First-principles data

We ran GGA-PBEsol on a (10-11)-oriented film of Fe3SnGe (thickness: approx. 8 Å, indexing: ordered cell) and found that its net spin moment is 1.1 μ_B/atom.
When YZrCo2(110) (P4/mmm, tetragonal) (thickness t = 6.8 Å) is calculated with r²SCAN (remark: doubtful), the net spin moment is 0.3 μ_B/atom.
When Pt4NiGa (Cmmm, orthorhombic) is calculated with v2-sregTM, the net spin moment is 0.2 μ_B/atom.
We ran GGA-PBEsol on Co2Ni3Cu (P-3m1, trigonal) and found that its net spin moment is 0.8 μ_B/atom.
When BaYb2NiO5 (Immm) is calculated with HSE, the net spin moment is 0.4 μ_B/atom.
We ran r²SCAN on Ti3CrMn4 (P4/mmm, tetragonal) (remark: doubtful) and found that its net spin moment is 0.4 μ_B/atom.
We ran GGA-PBEsol on Hf5Mn4Ru (P4/mmm, tetragonal) and found that its net spin moment is 0.3 μ_B/atom.
We ran GGA-PBEsol on Fe3PtNi2(100) (Cmmm, orthorhombic) (thickness t = 7.2 Å) and found that its net spin moment is 1.7 μ_B/atom.
We ran r²SCAN on the (010) surface of Ti2VSi2Ge (Cmmm) (6.4 Å film) (remark: doubtful) and found that its net spin moment is 0.1 μ_B/atom.
When ordered FeGa0.2Al0.8(110) (P4/mmm, tetragonal) (thickness t = 8.1 Å) is calculated with HSE, the net spin moment is 1.2 μ_B/atom.
We ran HSE on a (111) film of Pt (about 9 Å thick, with Ni for the outermost Pt) (remark: doubtful: the cells may be in different spin or electronic states, so their differences needn't come from the stated change) and found that its net spin moment is 0.7 μ_B/atom.
When Ca4FeO5 (I4/m, tetragonal) is calculated with r²SCAN+rVV10, the net spin moment is 0.4 μ_B/atom.
We ran TM on FeCoZn (I4mm, tetragonal) and found that its net spin moment is 1.4 μ_B/atom.
When YScCr2O8 (I-4m2, tetragonal) is calculated with r²SCAN, the net spin moment is 0.2 μ_B/atom.
We ran GGA-PBEsol on TmPtP (P-6m2) and found that its net spin moment is 0.5 μ_B/atom.
We ran GGA-PBEsol on Al2VO5(001) (Cmcm, orthorhombic) (thickness t = 14.3 Å) and found that its net spin moment is 0.1 μ_B/atom.
We ran BEEF-vdW on the (001) surface of CuZn2P2O8 (P-1) (18.4 Å film) and found that its net spin moment is 0.1 μ_B/atom.
When the (110) surface of RuCoNi (I4mm) (10.8 Å film) is calculated with HSE (remark: doubtful), the net spin moment is 1.6 μ_B/atom.
We ran HSE on Fe4CoPt3(100) (I4/mmm, tetragonal) (thickness t = 3.8 Å) (remark: doubtful: the cells may be in different spin or electronic states, so their differences needn't come from the stated change) and found that its net spin moment is 2.1 μ_B/atom.
When CrPd4Au4(110) (I4/mmm, tetragonal) (thickness t = 11.9 Å) is calculated with r²SCAN (remark: not the ground state), the net spin moment is 0.4 μ_B/atom.
We ran r²SCAN on a (010) film of CrPt5 (about 12 Å thick, with Au for the outermost Pt) and found that its net spin moment is 0.6 μ_B/atom.
When MoGe2O6(001) (C2/c, monoclinic) (thickness t = 7.9 Å) is calculated with HSEsol, the net spin moment is 0.1 μ_B/atom.
When CrCoTe2Br2 (P-1, triclinic) is calculated with r²SCAN+rVV10, the net spin moment is 0.5 μ_B/atom.
We ran r²SCAN on the (0001) surface of NpI3 (P63/m) (9.1 Å film) (remark: not the ground state) and found that its net spin moment is 1.0 μ_B/atom.